Calculated properties

r2SCAN meta-GGA gives tetragonal Cu2AuSbS4 (I-42m) (remark: has imaginary modes; without LO-TO splitting) an ω_max(Γ) of 321 cm⁻¹.
r²SCAN + spin-orbit coupling gives positive charge carriers (holes) in rhombohedral Bi2MgTe4 (R-3m) (remark: The undoped crystal's own electrons and holes change the coefficient by 10 μV/K or more up to 10¹⁹ per cm³ at 600 K and up to 10²⁰ at 900 K, and the second set's often at heavier doping and lower temperature too. Those values, of which some even have their sign reversed, hang on the gap, and on giving electrons and holes the same relaxation time. r2SCAN usually makes a gap too narrow. HSE06 gives these bands a gap of 0.32 eV) a thermopower S with 1e+18 carriers/cm³ at 600 K of -22 uV/K, a thermopower S with 1e+19 carriers/cm³ at 600 K of 262 uV/K, a thermopower S with 1e+20 carriers/cm³ at 600 K of 169 uV/K and a thermopower S with 1e+21 carriers/cm³ at 600 K of 115 uV/K.
HSE06 hybrid DFT predicts that triclinic CuCoP2O7 (P1) has an electronic dielectric constant of 3.11, a refractive index (RI) of 1.76, a birefringence magnitude of 0.086, a below-bandgap Fresnel reflectance of 0.076 and an electronic part of the polarisability (α_el) of 11.9 Å³ per formula unit.
r2SCAN meta-GGA gives K2HfF6 (C2/c) a one-dimensional rms displacement of K atoms at 0 K of 0.060 Å, a one-dimensional rms displacement of Hf atoms at 0 K of 0.031 Å and a one-dimensional rms displacement of F atoms at 0 K of 0.065 Å.
r2SCAN meta-GGA gives trigonal Sr2CaO3 (P-3m1) an effective longitudinal optical phonon frequency of 62 meV.
r2SCAN meta-GGA predicts that Sc4Ru7Ge6 (Im-3m) has an intrinsic resistivity at 300 K of 95 μΩ cm.
r2SCAN meta-GGA gives monoclinic GdTa3O9 (P21/m) a magnetic moment of 0.0 μ_B/atom.
r2SCAN meta-GGA gives the Sr(3d) photoemission peak of tetragonal SrSnO3 (I4/mcm) (reference: strontium, in space group 225) a binding energy with respect to the top of the valence band of 131.30 eV, a BE shift of -2.90 eV, an initial-state contribution to the binding energy shift of -4.66 eV and a screening contribution to the core-level shift of 1.75 eV.
r2SCAN meta-GGA predicts that monoclinic CaSbF5 (Cc) (remark: signs depend on the cell's orientation) has an e11 coefficient of -0.35 C/m2, an e12 coefficient of -0.04 C/m2, an e13 coefficient of 0.08 C/m2, an e15 coefficient of 0.03 C/m2, an e24 coefficient of -0.18 C/m2 and an e26 coefficient of -0.11 C/m2.
r²SCAN + spin-orbit coupling predicts that conduction electrons in trigonal BaSrAg2As2 (P-3m1) (remark: The undoped crystal's own electrons and holes change the coefficient by 10 μV/K or more up to 10¹⁹ per cm³ at 600 K and up to 10¹⁹ at 900 K, and the second set's often at heavier doping and lower temperature too. Those values, of which some even have their sign reversed, hang on the gap, and on giving electrons and holes the same relaxation time. r2SCAN usually makes a gap too narrow. HSE06 gives these bands a gap of 0.52 eV) has a thermopower S with 1e+18 carriers/cm³ at 600 K of -160 uV/K, a thermopower S with 1e+19 carriers/cm³ at 600 K of -369 uV/K, a thermopower S with 1e+20 carriers/cm³ at 600 K of -241 uV/K and a thermopower S with 1e+21 carriers/cm³ at 600 K of -98 uV/K.
r²SCAN + spin-orbit coupling predicts that conduction electrons in tetragonal Ba3Sc2O6 (I4/mmm) has a largest ratio of power factor to scattering time at 300 K of 5.6 ×10¹⁰ W/(m K² s), a largest ratio of power factor to scattering time at 600 K of 11 ×10¹⁰ W/(m K² s) and a largest ratio of power factor to scattering time at 900 K of 16 ×10¹⁰ W/(m K² s).
r2SCAN meta-GGA predicts that trigonal BaPtTeO6 (P312) (T = 300 K) has a v_median of heat carriers along the axis of largest κ of 2.0 km s⁻¹ and a median τ_ph (heat carriers, highest-κ direction) of 13 ps.
r2SCAN meta-GGA gives trigonal NiCuSb2 (P-3m1) a vibrational Helmholtz free energy at 50 K of 25 meV/atom, a vibrational Helmholtz free energy at 100 K of 20 meV/atom, a vibrational Helmholtz free energy at 200 K of -3 meV/atom, a vibrational Helmholtz free energy at 298 K of -37 meV/atom, a vibrational Helmholtz free energy at 600 K of -185 meV/atom and a vibrational Helmholtz free energy at 1000 K of -441 meV/atom.
r²SCAN+U gives brownmillerite Ca2MnGaO5 (Pnma) (T = 600 K) a cutoff frequency for 50% of the phonon heat transport of 76 cm⁻¹ and a cutoff frequency for 90% of the phonon heat transport of 365 cm⁻¹.
r²SCAN and HSE06 predicts that belovite-type NaSr3Gd(PO4)3F has an electronic dielectric constant of 2.68, a vibrational part of the static dielectric constant of 6.69, a refractive index (RI) of 1.64, a birefringence magnitude of 0.027, a below-bandgap Fresnel reflectance of 0.058 and an electronic part of the polarisability (α_el) of 24.2 Å³ per formula unit.
r2SCAN meta-GGA gives Y2Cu2O5 (C2/m) a vibrational Helmholtz free energy at 50 K of 57 meV/atom, a vibrational Helmholtz free energy at 100 K of 56 meV/atom, a vibrational Helmholtz free energy at 200 K of 45 meV/atom, a vibrational Helmholtz free energy at 298 K of 26 meV/atom, a vibrational Helmholtz free energy at 600 K of -69 meV/atom and a vibrational Helmholtz free energy at 1000 K of -251 meV/atom.